Computed values

Task: estimate the PBEsol on HSE06 geometries result for an O vacancy (charge +2; 3.5 Å into the amorphous Al2O3 from the interface; nearest its centre are O at 1.9 Å, Al at 1.9 Å and Al at 2.0 Å) in a stack of (001)Ge/Al$_2$O$_3$ structure (remark: atoms' shifts narrowly missed their lab check; one small model of the interface; includes a wider rearrangement of the stack).
Answer: initial-state O 1s XPS shift produced by the defect at a single atomic site 1.9 Å from its center 0.06 eV, initial-state Al 2p XPS shift produced by the defect at a single atomic site 1.9 Å from its center 1.24 eV, initial-state Al 2p XPS shift produced by the defect at a single atomic site 2.0 Å from its center -0.05 eV, initial-state O 1s XPS shift produced by the defect at a single atomic site 2.4 Å from its center 1.63 eV, initial-state O 1s XPS shift produced by the defect at a single atomic site 2.5 Å from its center 2.46 eV and initial-state ΔBE(O 1s) due to the defect (single atom, lower ΔBE of 2 site types 2.7 Å from defect center) 0.98 eV